A Ga atom (bonded to 4 O; 3.33 Å from the defect) at an O vacancy holding one H (charge -1; as H on metal; the missing O was bonded to 1 Ga and 2 Zn; nearest metals Ga at 1.6 Å, Zn at 2.4 Å, Zn at 2.8 Å, Zn at 3.3 Å and Ga at 3.3 Å) in amorphous InGaZnO4 of low density (5.53 g/cm³) was studied in r²SCAN (remark: not checked against measurements; a learned potential made the glass; metals trap two of the electrons, and in HSE06 such forms are almost never as stable as charge +1; without the cell's charged background, about 0.2 eV higher per unit of positive charge; with the core hole its sign may differ), where its initial-state Ga 1s binding-energy shift (relative to its element's mean in the defect-free film) equals 0.01 eV and its initial-state Ga 1s binding-energy shift (relative to the same atom without the defect) equals -0.08 eV. anatase-type TiO₂ with Ti-site co-doping by 1 Zn and 2 Ta per 8 formula units (most stable of the configurations tested, unstressed, monoclinic Cm) was studied in r2SCAN+rVV10 (remark: not checked against measurements), where its effective coordination number of Ti equals 5.9, its largest displacement of Ti from its ideal site equals 0.08 Å, its mean bond length of Zn equals 2.045 Å, its shortest bond of Zn equals 1.983 Å, its effective coordination number of Zn equals 5.5 and its largest displacement of Zn from its ideal site equals 0.06 Å. the gas-phase dissociative ionization e⁻ + PH2(OMe) → PH(OMe)⁺ + H + 2 e⁻ was studied in ωB97M-V//ωB97X-D3(BJ) (remark: not checked against measurements), where its thermochemical threshold energy at 0 K equals 11.08 eV. a free pair of neutral silver and tungsten atoms (zero of energy at infinitely separated atoms, lowest electronic state obtained) was studied in scalar-relativistic ωB97M-V (remark: not checked against measurements), where its interaction energy (0.4 Å apart) equals 7800.4 eV, its interaction energy (0.45 Å apart) equals 5386.1 eV, its interaction energy (0.5 Å apart) equals 3807.9 eV, its interaction energy (0.6 Å apart) equals 2055.7 eV, its interaction energy (0.7 Å apart) equals 1176.0 eV and its interaction energy (0.8 Å apart) equals 685.9 eV. A Cl atom (in Cl3Hf; bonded to Hf; one of 3 alike) of the adsorbed product of the step S-H* + HfCl4 → S-HfCl3* + HCl on zinc-blende ZnS(110), with one H2S for each top Zn, a third of them split into SH and H (surface coverage 0.82 nm⁻²) was studied in HSE06 ΔSCF on r2SCAN+rVV10 geometries (remark: not checked against measurements; the surface is metastable, as it has a lower form; the product may have lower forms), where its core-level Cl 2p3/2 binding-energy shift (relative to Cl bonded to Hf in gaseous HfCl4) equals -2.76 eV. Within HSE06-D3//r2SCAN+rVV10, HF on GaN(101̄0) with full NH₂ coverage of the top Ga atoms and full H coverage of the top N atoms (one per atom) (coverage 1.01 per nm², reacted: split into F (unbound) and H (on N), 1 F-H bond opened) (remark: not checked against measurements; other products may be lower) is found to have a reactive adsorption energy from the gas (negative if exothermic) of -1.08 eV. The reaction Si-N + NH3 → Si-NH2 + H-N of one molecule with one Si-N bond in amorphous hydrogenated silicon carbonitride (a-SiCN:H) containing 39 at.% hydrogen (Si₃₆N₂₂C₂₈H₅₄ model) (for one 1.77 Å bond between the attacked Si (bound to 3 N, 1 C) and the leaving N (bound to 3 Si, at 118° and 122° to the bond), selected for a low-energy transition state) was studied in r2SCAN on r2SCAN+rVV10 geometries (remark: not checked against measurements; the glass is a bond-switching model), where its energy of the molecule beside the bond before it reacts (relative to the free gas and the empty glass) equals -0.21 eV. The reaction H* + H* → H2(g) (recombinative desorption) at neighbouring atoms of two dimers in one row (Ge-H and Ge-H) on otherwise clean Ge(001)-2×1 having one C atom as dimer partner of the first atom (2.56 nm² supercell) was studied in transition-state theory on HSE06-D3(BJ)//r2SCAN+rVV10 (remark: r2SCAN+rVV10 missed its lab check on barriers; a spin crossing wasn't calculated), where its log10 of the rate constant of crossing the barrier in s⁻¹ (300 °C) equals -1.3, its log10 of the rate constant of crossing the barrier in s⁻¹ (400 °C) equals 0.9 and its log10 of the rate constant of crossing the barrier in s⁻¹ (500 °C) equals 2.6.